{"formula": "Cu2As2O7", "sg": "C2/m", "xc": "r²SCAN+U", "shear modulus [GPa]": 37, "tensile modulus [GPa]": 99}
{"formula": "V6NiSn", "sg": "Pm-3, No. 200", "xc": "r²SCAN", "shear modulus [GPa]": 85, "tensile modulus [GPa]": 221}
{"formula": "α-PbO2", "xc": "r²SCAN", "shear modulus [GPa]": 46, "tensile modulus [GPa]": 123}
{"formula": "Cs2Co2O5", "sg": "Cmcm", "xc": "r²SCAN", "shear modulus [GPa]": 12, "tensile modulus [GPa]": 29}